Pb2HgS3 (space group C2/m)
functional: PBEsol
electron effective mass m*: 0.20 m_e

In2SeS, sheet
functional: PBEsol
electron effective mass m*: 0.21 m_e

ordered Al1.5Ga0.5S3 (space group Cm)
functional: vdW-DF2
electron effective mass m*: 0.39 m_e

KCuS (space group Pnma)
functional: HISS
electron effective mass m*: 0.59 m_e

ordered AgGaSe0.75S1.25 (space group P1)
functional: r2SCAN
electron effective mass m*: 0.15 m_e

Mg4HgPbSe4Te2 (space group Cm)
functional: EV93
remark: doubtful
electron effective mass m*: 0.29 m_e

BaCF (space group C2/m)
functional: PBEsol
electron effective mass m*: 0.95 m_e

SrCa5SeTe5 (space group Cm)
functional: PBEsol
remark: doubtful
electron effective mass m*: 0.34 m_e

Rb2SnBr2Cl4 (space group I4/mmm)
functional: HSE06
electron effective mass m*: 0.49 m_e

TlHCl2 (space group P2_1/m)
functional: SCAN+rVV10
electron effective mass m*: 0.54 m_e

BiAsTe3 (space group P21/m)
functional: MS-B86bl
electron effective mass m*: 0.17 m_e

La2YScO6 (space group P2_1/c)
functional: PBEsol
electron effective mass m*: 1.49 m_e

ordered CsRb2Au3Sb0.5As1.5 (space group Pm)
functional: PBEsol
electron effective mass m*: 0.28 m_e

ordered In0.5Al0.5P0.25As0.75 (space group Cmm2)
functional: rSCAN
electron effective mass m*: 0.11 m_e

ordered SnSe0.25S0.25Te0.5 (space group Pm)
functional: SCAN+rVV10
electron effective mass m*: 0.24 m_e

ordered Mg0.5Zn0.5Ge2O5 (space group C2)
functional: PBEsol
electron effective mass m*: 0.28 m_e

Cs4BaSrCd2As4 (space group I-42m)
functional: HSE06
electron effective mass m*: 0.16 m_e

LiBa2CuP2 (space group P-6m2)
functional: r2SCAN
electron effective mass m*: 0.52 m_e

CuCdHgAlS4 (space group I-4)
functional: PBEsol
electron effective mass m*: 0.10 m_e

ordered K0.5Rb0.5UO3 (space group Fm-3m)
functional: HSE06
electron effective mass m*: 1.18 m_e

SbVO4 (space group I41/a)
functional: TM
electron effective mass m*: 0.85 m_e

ZnCd5Se3S3 (space group Pm)
functional: r2SCAN
electron effective mass m*: 0.13 m_e

ordered InTe0.5Se0.5 (space group Cm)
functional: r2SCAN+D3(BJ)
remark: doubtful: it relaxed to a cell whose proportions differ from the given one's by over 8%
electron effective mass m*: 0.19 m_e

ordered GeS0.4Se0.4Te0.2 (space group R3m)
functional: r2SCAN+SOC
remark: doubtful: the gap is so narrow that the bands may be inverted
electron effective mass m*: 0.27 m_e